Computed values

We ran r2SCAN on Al2Si2O7 (Pnma) and found that its bulk modulus is 60 GPa.

We ran r2SCAN on SnSbTe3 (R3m) and found that its bulk modulus is 24 GPa.

We ran r2SCAN on Sc2SeTe2 (Immm) and found that its bulk modulus is 44 GPa.

We ran r2SCAN on Be2HfN2 (P6_3/mmc) and found that its bulk modulus is 243 GPa.

When CMoTa (P31m) is calculated with r2SCAN, the bulk modulus is 298 GPa.

We ran r²SCAN+rVV10 on Cd2Cl12Zn5 (P1) and found that its bulk modulus is 15 GPa.

When ZnWN2 (R3m) is calculated with r2SCAN, the bulk modulus is 273 GPa.

We ran r²SCAN+rVV10 on wurtzite BP (P6_3mc) and found that its bulk modulus is 172 GPa. Experimentally, BP (F-43m) has a bulk modulus of 172 GPa.

We ran PBEsol on O4ScTi2 (Cmmm) and found that its bulk modulus is 178 GPa.

We ran r²SCAN+rVV10 on ClGaHP (P-3m1) and found that its bulk modulus is 24 GPa.

When Li4ZnN2 (R-3m) is calculated with r2SCAN, the bulk modulus is 70 GPa.

When KSbTe2Y2 (P-3m1) is calculated with r²SCAN+rVV10, the bulk modulus is 40 GPa.